1. a-Si3N4 with an areal density of 4.3 per nm² for NH2 and 4.3 per nm² for NH, tricarbonyl(cycloheptatriene)molybdenum adsorbed, 1.16 nm² cell, gas at 10 Pa: transition-state theory on ωB97M-V//r2SCAN+rVV10 (remark: not checked against measurements; one patch of a glass that a learned potential made; the slab has a lower form) lg θeq for molecular adsorption at 250 °C, with no reactions considered -5.4
2. amorphous multicomponent oxide with In, Ga and Zn cations in a mole ratio of 1:3:6, Zn atom (bonded to 4 O; 3.64 Å from the defect) at interstitial H (charge -1; as a hydroxyl; nearest metals Ga at 2.3 Å, Zn at 2.4 Å, Zn at 2.7 Å, Zn at 2.8 Å and In at 3.0 Å): DFT (r2SCAN) (remark: not checked against measurements; a learned potential made the glass; metals trap two of the electrons, and in HSE06 such forms are almost never as stable as charge +1; without the cell's charged background, about 0.2 eV higher per unit of positive charge; with the core hole its sign may differ) Zn 1s binding energy shift without final-state effects, relative to the Zn average in the defect-free film 0.28 eV, ΔEB(Zn 1s, initial state) with respect to the same site in the defect-free cell 0.19 eV
3. the first transition state in the aqueous cleavage of the Si-O bond of Si(OH)2-O in the ring Si(OH)2O(Si(OH)2O) (a cluster model of strained SiO2) by OH⁻, 3 further explicit waters, etchant at 1 mol/L, associative path; at this point: Si-O forms and 2 H transfers: B3LYP-D4/C-PCM Si–O_LG distance (LG: leaving group) 1.795 Å, imaginary frequency magnitude 861 cm^-1, Si-O distance (forming bond) 1.975 Å, angle between the forming bond and the leaving-group bond 169 deg
4. P21/c monoclinic phase of HfO2 with Al dopants on 6.25% of cation sites and Nb co-dopants on 6.25%, clamped to the polar phase's (001) plane at 0% biaxial strain, in its own lowest orientation, one quasi-random Hf28Al2Nb2O64 cell: r2SCAN+rVV10 (remark: not checked against measurements) computed VBM–CBM gap (counting any defect levels) 3.57 eV